r²SCAN predicts that the (100) surface of LaCoSb2 in P4/nmm (8.7 Å film) has a magnetic moment per atom of 0.29 μB per atom.

SOGGA predicts that neutral antisite Co on the Ac sublattice in monoclinic Ac<sub>2</sub>CoSnO<sub>6</sub> in C2/m, #12 (30-atom cell, from the pure elements) (remark: not the ground state; doubtful: it includes the strain energy of another functional's geometry) has an E<sub>f</sub> of 7.77 eV.

HSE predicts that Be substituting for Co in B20 CoSi in P213 (1 in 16) has a computed energy separation between the highest filled and lowest empty states of 0.000 eV.

HSE predicts that a neutral Mo vacancy defect (site 2 of 2) in hexagonal Nb<sub>2</sub>Mo<sub>3</sub>N<sub>5</sub> in P-6m2, #187 (40-atom cell) has a DOS near E<sub>F</sub> (about ±0.4 eV) of 0.288 states/eV per atom.